Relaxed structures from a DFT study of these cases:
- Zr in place of one Co atom 0.1 Å below the Co/Si-terminated CoSi(100) surface
- Zr in place of one Co atom 0.9 Å below the Co/Si-terminated CoSi(100) surface
- Zr in place of one Co atom 3.0 Å below the Co/Si-terminated CoSi(100) surface
- Zr in place of one Co atom 4.3 Å below the Co/Si-terminated CoSi(100) surface

They can include metastable forms, forms that only their symmetry keeps from distorting, and reference structures, such as a clean host or a free molecule. Many lattices were held, and may come from another functional. Learned potentials proposed many of the starting structures, and made any amorphous part.

A slab (39 Co, 40 Si and 1 Zr atoms), relaxed in rev-vdW-DF2 with the first 24 atoms held:
80
Lattice="8.833 0 0 0 8.833 0 0 0 23.3" pbc="T T F"
Co 3.776 1.568 5.5
Co 8.193 1.568 5.5
Co 3.776 5.985 5.5
Co 8.193 5.985 5.5
Si 2.903 3.722 5.555
Si 7.319 3.722 5.555
Si 2.903 8.139 5.555
Si 7.319 8.139 5.555
Si 1.514 1.514 6.374
Si 5.93 1.514 6.374
Co 0.64 3.776 6.428
Co 5.056 3.776 6.428
Si 1.514 5.93 6.374
Si 5.93 5.93 6.374
Co 0.64 8.193 6.428
Co 5.056 8.193 6.428
Co 2.848 2.848 7.708
Co 7.265 2.848 7.708
Co 2.848 7.265 7.708
Co 7.265 7.265 7.708
Si 3.722 0.695 7.763
Si 8.139 0.695 7.763
Si 3.722 5.111 7.763
Si 8.139 5.111 7.763
Co 1.577 0.633 8.633
Co 5.993 0.631 8.631
Si 0.688 2.895 8.565
Si 5.105 2.893 8.565
Co 1.574 5.046 8.634
Co 5.992 5.048 8.632
Si 0.688 7.307 8.565
Si 5.103 7.307 8.565
Co 3.778 1.555 9.92
Co 8.197 1.559 9.918
Co 3.774 5.968 9.925
Co 8.197 5.967 9.926
Si 2.904 3.71 9.973
Si 7.324 3.714 9.974
Si 2.901 8.12 9.972
Si 7.321 8.124 9.968
Si 1.512 1.509 10.782
Si 5.934 1.506 10.78
Co 0.649 3.768 10.846
Co 5.054 3.761 10.832
Si 1.511 5.912 10.799
Si 5.928 5.916 10.784
Co 0.642 8.174 10.824
Co 5.06 8.172 10.829
Co 2.844 2.84 12.125
Co 7.262 2.846 12.116
Co 2.824 7.24 12.123
Co 7.258 7.251 12.113
Si 3.727 0.667 12.17
Si 8.148 0.68 12.185
Si 3.711 5.087 12.206
Si 8.144 5.085 12.211
Co 1.581 0.643 12.987
Co 6.003 0.64 12.995
Si 0.707 2.899 13.032
Si 5.119 2.89 12.994
Co 5.978 5.066 13.011
Si 0.68 7.316 12.994
Si 5.115 7.31 12.996
Co 1.558 5.035 13.122
Co 3.759 1.54 14.277
Co 8.182 1.598 14.298
Co 3.756 6.015 14.312
Co 8.165 5.979 14.319
Si 2.927 3.692 14.475
Si 7.258 3.731 14.488
Si 2.909 8.181 14.527
Si 7.295 8.155 14.506
Co 5.084 3.775 15.126
Co 0.636 8.24 15.08
Co 5.112 8.203 15.115
Si 1.542 1.468 15.186
Si 5.907 1.577 15.173
Si 5.918 5.994 15.182
Si 1.56 6.211 15.218
Zr 0.629 3.873 15.874

A slab (39 Co, 40 Si and 1 Zr atoms), relaxed in rev-vdW-DF2 with the first 24 atoms held:
80
Lattice="8.833 0 0 0 8.833 0 0 0 23.3" pbc="T T F"
Co 3.776 1.568 5.5
Co 8.193 1.568 5.5
Co 3.776 5.985 5.5
Co 8.193 5.985 5.5
Si 2.903 3.722 5.555
Si 7.319 3.722 5.555
Si 2.903 8.139 5.555
Si 7.319 8.139 5.555
Si 1.514 1.514 6.374
Si 5.93 1.514 6.374
Co 0.64 3.776 6.428
Co 5.056 3.776 6.428
Si 1.514 5.93 6.374
Si 5.93 5.93 6.374
Co 0.64 8.193 6.428
Co 5.056 8.193 6.428
Co 2.848 2.848 7.708
Co 7.265 2.848 7.708
Co 2.848 7.265 7.708
Co 7.265 7.265 7.708
Si 3.722 0.695 7.763
Si 8.139 0.695 7.763
Si 3.722 5.111 7.763
Si 8.139 5.111 7.763
Co 1.572 0.63 8.63
Co 5.996 0.632 8.633
Si 0.688 2.898 8.572
Si 5.11 2.9 8.564
Co 1.572 5.047 8.634
Co 5.997 5.049 8.635
Si 0.689 7.303 8.565
Si 5.103 7.305 8.563
Co 3.786 1.557 9.898
Co 8.192 1.563 9.916
Co 3.78 5.966 9.927
Co 8.205 5.967 9.931
Si 2.902 3.712 9.967
Si 7.327 3.716 9.992
Si 2.903 8.125 9.971
Si 7.322 8.123 9.967
Si 1.503 1.497 10.777
Si 5.929 1.526 10.78
Co 5.052 3.772 10.832
Si 1.518 5.899 10.812
Si 5.929 5.918 10.795
Co 0.634 8.163 10.829
Co 5.065 8.183 10.81
Co 0.651 3.757 10.878
Co 2.852 2.793 12.082
Co 7.239 2.843 12.138
Co 2.841 7.241 12.11
Co 7.271 7.255 12.112
Si 3.749 0.687 12.178
Si 8.143 0.69 12.187
Si 3.708 5.05 12.244
Si 8.156 5.071 12.226
Co 1.601 0.606 12.962
Co 5.963 0.694 13.003
Si 5.042 2.897 13.024
Co 5.999 5.074 13.026
Si 0.69 7.308 12.998
Si 5.139 7.351 12.966
Si 0.803 2.862 13.107
Co 1.58 5.06 13.098
Co 8.072 1.596 14.308
Co 8.154 6.013 14.325
Co 3.828 6.056 14.285
Si 2.805 7.984 14.545
Si 7.271 8.164 14.512
Si 7.296 3.787 14.552
Zr 3.101 1.757 14.799
Co 5.05 3.843 15.088
Co 0.658 8.332 15.137
Co 5.027 8.289 15.062
Si 5.872 1.649 15.163
Co 0.691 3.663 15.224
Si 5.935 6.073 15.195
Si 2.836 4.335 15.263
Si 1.308 6.1 15.359
Si 0.632 1.557 16.037

A slab (39 Co, 40 Si and 1 Zr atoms), relaxed in rev-vdW-DF2 with the first 24 atoms held:
80
Lattice="8.833 0 0 0 8.833 0 0 0 23.3" pbc="T T F"
Co 3.776 1.568 5.5
Co 8.193 1.568 5.5
Co 3.776 5.985 5.5
Co 8.193 5.985 5.5
Si 2.903 3.722 5.555
Si 7.319 3.722 5.555
Si 2.903 8.139 5.555
Si 7.319 8.139 5.555
Si 1.514 1.514 6.374
Si 5.93 1.514 6.374
Co 0.64 3.776 6.428
Co 5.056 3.776 6.428
Si 1.514 5.93 6.374
Si 5.93 5.93 6.374
Co 0.64 8.193 6.428
Co 5.056 8.193 6.428
Co 2.848 2.848 7.708
Co 7.265 2.848 7.708
Co 2.848 7.265 7.708
Co 7.265 7.265 7.708
Si 3.722 0.695 7.763
Si 8.139 0.695 7.763
Si 3.722 5.111 7.763
Si 8.139 5.111 7.763
Co 1.568 0.611 8.638
Co 5.994 0.64 8.626
Si 0.694 2.896 8.554
Si 5.105 2.897 8.565
Co 1.558 5.052 8.642
Co 6.004 5.054 8.647
Si 0.678 7.3 8.583
Si 5.107 7.306 8.562
Co 3.784 1.537 9.917
Co 8.206 1.588 9.893
Co 3.792 5.956 9.911
Si 2.917 8.118 9.93
Si 2.91 3.702 9.966
Si 7.315 3.717 9.979
Co 8.184 5.981 10.012
Si 7.297 8.116 9.953
Si 1.551 1.474 10.769
Si 5.93 1.502 10.787
Co 0.666 3.709 10.843
Co 5.054 3.754 10.828
Si 1.489 5.877 10.811
Si 5.932 5.924 10.826
Co 0.568 8.155 10.931
Co 5.099 8.16 10.861
Co 2.863 7.225 11.992
Si 8.245 0.945 12.114
Co 2.844 2.824 12.123
Si 3.719 0.69 12.185
Co 7.208 2.881 12.154
Si 8.182 4.938 12.236
Si 3.728 5.063 12.21
Zr 7.348 7.43 12.673
Co 1.598 0.598 13.015
Co 5.956 0.704 12.988
Si 5.066 2.917 13.024
Co 5.987 5.076 13.027
Si 4.818 7.33 13.049
Si 0.748 2.848 13.091
Co 1.621 4.961 13.073
Si 1.075 7.173 13.21
Co 3.731 1.543 14.333
Co 8.128 1.465 14.318
Co 8.237 5.821 14.383
Co 3.667 5.945 14.403
Si 2.901 3.687 14.643
Si 7.322 3.656 14.615
Si 2.885 8.192 14.898
Co 5.114 3.783 15.139
Si 5.924 6.021 15.128
Co 0.631 8.138 15.136
Co 5.127 8.187 15.095
Si 1.48 1.484 15.237
Si 5.885 1.579 15.175
Co 0.698 3.644 15.215
Si 1.482 5.863 15.366
Si 7.3 8.261 15.464

A slab (39 Co, 40 Si and 1 Zr atoms), relaxed in rev-vdW-DF2 with the first 24 atoms held:
80
Lattice="8.833 0 0 0 8.833 0 0 0 23.3" pbc="T T F"
Co 3.776 1.568 5.5
Co 8.193 1.568 5.5
Co 3.776 5.985 5.5
Co 8.193 5.985 5.5
Si 2.903 3.722 5.555
Si 7.319 3.722 5.555
Si 2.903 8.139 5.555
Si 7.319 8.139 5.555
Si 1.514 1.514 6.374
Si 5.93 1.514 6.374
Co 0.64 3.776 6.428
Co 5.056 3.776 6.428
Si 1.514 5.93 6.374
Si 5.93 5.93 6.374
Co 0.64 8.193 6.428
Co 5.056 8.193 6.428
Co 2.848 2.848 7.708
Co 7.265 2.848 7.708
Co 2.848 7.265 7.708
Co 7.265 7.265 7.708
Si 3.722 0.695 7.763
Si 8.139 0.695 7.763
Si 3.722 5.111 7.763
Si 8.139 5.111 7.763
Si 5.1 7.232 8.424
Si 0.694 7.285 8.547
Co 1.53 0.671 8.626
Si 0.695 2.911 8.577
Si 5.084 2.89 8.565
Co 5.983 5.015 8.627
Co 5.996 0.604 8.747
Co 1.603 5.061 8.665
Si 7.52 8.128 9.908
Co 3.768 1.537 9.959
Co 8.212 1.586 9.954
Si 2.878 3.723 10.018
Si 7.362 3.713 9.973
Co 8.239 5.937 9.957
Co 3.819 6.054 9.97
Si 2.691 8.147 9.975
Si 5.958 1.738 10.842
Si 6.063 5.711 10.832
Si 1.5 1.544 10.865
Co 0.645 3.787 10.89
Co 4.992 3.78 10.885
Si 1.522 5.926 10.865
Co 0.636 8.2 10.948
Zr 5.07 8.157 10.927
Co 7.181 7.274 12.146
Co 2.813 2.922 12.211
Co 7.263 2.932 12.225
Co 2.842 7.301 12.203
Si 8.084 0.718 12.264
Si 8.165 5.129 12.302
Si 3.745 5.179 12.3
Si 3.62 0.8 12.394
Co 1.502 0.713 13.134
Co 5.959 0.691 13.1
Si 0.672 2.957 13.093
Si 5.079 2.959 13.117
Co 1.571 5.136 13.114
Co 5.984 5.125 13.142
Si 0.674 7.371 13.119
Si 5.115 7.334 13.38
Co 8.1 1.637 14.401
Co 8.108 6.075 14.396
Co 3.693 1.647 14.482
Co 3.671 6.016 14.481
Si 7.271 3.806 14.649
Si 2.858 3.799 14.652
Si 2.869 8.238 14.708
Si 7.274 8.25 14.733
Co 5.061 3.847 15.232
Co 0.638 3.862 15.195
Co 0.65 8.275 15.223
Si 1.416 1.657 15.295
Si 5.868 1.668 15.33
Si 1.423 6.073 15.289
Si 5.867 6.029 15.405
Co 5.079 8.295 15.358
